YGe2NbO8 (space group I-4m2)
functional: PET-OMat-S (machine-learned potential)
elastic stiffness c44: 69.38 GPa
Poisson's ratio (Hill): 0.313
aggregate compressional wave velocity V$_{P}$: 7.269 km/s
transverse elastic wave velocity in the polycrystal: 3.793 km/s
Debye characteristic temperature from elastic data: 547.2 K

ordered Ge$_{0.1}$Sn$_{0.9}$ (space group R3m), +1.5% biaxial strain in the (0001) plane
functional: r²SCAN
density of states within about 0.2 eV of the Fermi energy: 0.057 states/eV per atom
total energy per atom referenced to zero strain: 4.577 meV/atom
mean in-plane stress σ$_{∥}$ (positive = tensile): 1.407 GPa

AlTlBiAsTe$_{4}$ (space group P2/m)
functional: GGA-PBEsol
formation energy from the elements: -0.06 eV atom⁻¹

LiAgCu (space group P3m1)
functional: r²SCAN
ab-plane ρ × λ: 7.340 10⁻¹⁶ Ω m²
ρλ product along [001]: 16.86 10⁻¹⁶ Ω m²

MgCdZnSeS$_{2}$ (space group C2)
functional: r²SCAN
directionally averaged hole effective mass (harmonic mean): 0.500 m_0
maximum phonon frequency at Γ (simulation cell): 358.4 cm^-1
E$_{mix}$ (ref. MgCdZnS$_{3}$ and MgCdZnSe$_{3}$, both Imm2): 1.274 meV/atom

NaAuC$_{2}$ (space group C2/m)
functional: AFQMC
E$_{coh}$: 4.719 eV atom⁻¹

ScAl5N6 (space group P3m1), +3% biaxial strain in the (0001) plane, other dimensions held
functional: r2SCANh
calculated energy band gap: 4.08 eV

CoPdNi$_{4}$ (space group P3m1)
functional: DFT-LDA
magnetic moment: 0.73 μB/atom

Nb2PtPd (space group I4/mmm)
functional: N12
formation energy from the elements: -0.45 eV atom⁻¹

Cu$_{2}$AlBSe$_{4}$ (space group I$\bar{4}$), +3% uniaxial strain along [001], other dimensions held
functional: HSE
frequency of the lowest Γ-point optical mode (negative values denote imaginary frequencies): 69.03 cm^-1

ScSbS2F2 (space group Pmn21)
functional: HSE06+D3(BJ)
calculated minimum direct band gap: 3.615 eV
directionally averaged hole effective mass (harmonic mean): 0.912 m_0
Hill shear modulus: 13.82 GPa
Hill Young's modulus E$_{H}$: 35.35 GPa
Poisson's ratio (Hill): 0.279
aggregate compressional wave velocity V$_{P}$: 3.458 km/s

SrNiSn2Si (space group I4mm)
functional: r2SCAN+rVV10
formation energy from the elements: -0.44 eV atom⁻¹